* BiFeCr$_{2}$O$_{8}$ in C2/m: r2SCAN+U shifted to the HSE06 gap refractive index extrapolated to infinite wavelength 2.69, ε$_{inf}$ 7.24, refractive index at a wavelength of 589 nm 2.98, optical birefringence (λ → ∞) 0.668, birefringence value (Δn) at λ = 589 nm 0.750, optical absorption edge at 1 μm⁻¹ (direct transitions only) 1.73 eV
* C5H3NOS in P21/c: r2SCAN+rVV10 shifted to the HSE06 gap refractive index extrapolated to infinite wavelength 1.86, ε$_{inf}$ 3.46, refractive index at a wavelength of 589 nm 1.94, optical birefringence (λ → ∞) 0.627, birefringence value (Δn) at λ = 589 nm 0.726, Abbe's number 14
* KMnP$_{3}$O$_{9}$ in R3: r2SCAN+U shifted to the HSE06 gap refractive index extrapolated to infinite wavelength 1.51, ε$_{inf}$ 2.29, refractive index at a wavelength of 589 nm 1.53, optical birefringence (λ → ∞) 0.018, birefringence value (Δn) at λ = 589 nm 0.019, Abbe's number 72
* SrZnV(PO4)2 in P-1: r2SCAN+U shifted to the HSE06 gap refractive index extrapolated to infinite wavelength 1.72, ε$_{inf}$ 2.95, refractive index at a wavelength of 589 nm 1.73, optical birefringence (λ → ∞) 0.032, birefringence value (Δn) at λ = 589 nm 0.034, Abbe's number 59